Q: What does DFT-PBEsol give for Zn₄SnSiO₈ in F4̄3m (remark: doubtful)?
A: The harmonic mean of the directional hole effective masses is 1.761 m₀.

Q: What does DFT-PBE give for BaSr₂Ti₃O₉ in Cmmm (remark: doubtful)?
A: The harmonic mean of the directional hole effective masses is 1.189 m₀.

Task: estimate the DFT-PBEsol result for AlSi₂NbO₈ in I4̄m2.
Answer: harmonic mean of the directional hole effective masses 1.742 m₀

Task: estimate the DFT (LDA) result for S (sulfur) in P3₁21 (remark: doubtful: it relaxed to a cell whose proportions differ from the given one's by over 8%).
Answer: harmonic mean of the directional hole effective masses 0.547 m₀, VRH shear modulus G 13.73 GPa, modulus of elasticity (Hill average) 34.94 GPa, elastic constant C11 24.17 GPa and elastic constant C12 10.16 GPa
Measurements on S (Fddd) find a Young's modulus of 19.5 GPa. Measurements on S (amorphous, glassy) find a shear modulus of 2.1 GPa (273 K).

Task: estimate the DFT-PBE result for scheelite-type sodium perrhenate (in the AgReO₄ lattice) (remark: doubtful).
Answer: harmonic mean of the directional hole effective masses 4.592 m₀

Q: What does DFT-PBEsol give for SnSi₅ in Imm2 (at 0.5 GPa) (remark: doubtful: the gap is so narrow that the bands may be inverted)?
A: The harmonic mean of the directional hole effective masses is 0.191 m₀.

Q: What does DFT-PBE give for In₂ScLaO₆ in P6̄m2 (remark: doubtful)?
A: The harmonic mean of the directional hole effective masses is 1.454 m₀.

Task: estimate the PBE+D3(BJ) result for InGaS2 in P-6m2 (-0.75% uniaxial strain along [1-100]).
Answer: harmonic mean of the directional hole effective masses 0.359 m₀, strain energy per atom 0.401 meV atom⁻¹ and uniaxial stress σ (positive in tension) -0.600 GPa

Task: estimate the DFT-PBEsol result for Ga₇AlP₃As₅ in Pm.
Answer: harmonic mean of the directional hole effective masses 0.143 m₀

Q: What does PBEsol+U give for NaY₂FeO₆ in R3̄ (+3% [0001] uniaxial strain, lateral dimensions fixed)?
A: The harmonic mean of the directional hole effective masses is 3.140 m₀ and the largest local spin magnetic moment μ_spin is 3.088 μB.

Q: What does DFT-PBE give for SrAl₂ZrO₆ in P4/mmm?
A: The harmonic mean of the directional hole effective masses is 0.772 m₀.

Q: What does DFT (r2SCAN) give for GeSi7C8 in Pm?
A: The harmonic mean of the directional hole effective masses is 0.651 m₀.

Task: estimate the DFT-PBEsol result for MnTi₂PbO₆ in R3 (remark: doubtful).
Answer: harmonic mean of the directional hole effective masses 3.860 m₀

Task: estimate the DFT-PBE result for AlB₅P₆ in Cm.
Answer: harmonic mean of the directional hole effective masses 0.305 m₀

Task: estimate the DFT (LDA) result for InGaAlN₃ in P3m1 (remark: doubtful).
Answer: harmonic mean of the directional hole effective masses 0.417 m₀

Task: estimate the GLLB-SC result for HfZrO₄ (HZO) in Cmmm (+1% biaxial strain parallel to (001)).
Answer: harmonic mean of the directional hole effective masses 2.325 m₀